First-principles data

Q: What does optB88-vdW//rev-vdW-DF2 give for CH3NCH2 adsorbed on the Mo (110) facet (remark: the same calculation in rev-vdW-DF2 missed its lab check)?
A: The adsorption energy (negative if bound) is -2.59 eV and the formation energy (against CH4(g), NH3(g) and H2(g)) is 0.46 eV.

Q: What does B2GP-PLYP-D3(BJ)//ωB97X-D3(BJ) give for the gas-phase dissociation SnMe3(dmae) → SnMe2(dmae) + CH3 (dmae: 2-dimethylaminoethoxo) (remark: not checked against measurements)?
A: The bond dissociation energy at 0 K is 2.73 eV.

Q: What does HSE06 give for interstitial Sn in Cu2O (Pn-3m) (in the lowest form on its migration path) (remark: a rival form or path lies close; not checked against measurements)?
A: The relaxation volume (charge +2, Fermi level at the valence band top) is 24.0 Å³ and the relaxation volume (charge +2, Fermi level at the conduction band bottom) is 31.6 Å³.

Task: estimate the transition-state theory on optB88-vdW//r2SCAN+rVV10 result for the reaction MoF6 → MoF5* + F* on bare cubic TaN(100), distorted (1.54 nm² cell, gas at 10 Pa) (remark: r2SCAN+rVV10 missed its lab check on sticking probabilities; a lower path may exist; a structure isn't fully relaxed; its electronic state is in doubt; the ideal slab's distortion is peculiar to this cell).
Answer: log10 of the net rate per site in s⁻¹, ignoring competing reactions (150 °C) 4.2, log10 of the net rate per site in s⁻¹, ignoring competing reactions (250 °C) 4.2, log10 of the net rate per site in s⁻¹, ignoring competing reactions (350 °C) 4.2 and log10 of the net rate per site in s⁻¹, ignoring competing reactions (450 °C) 4.1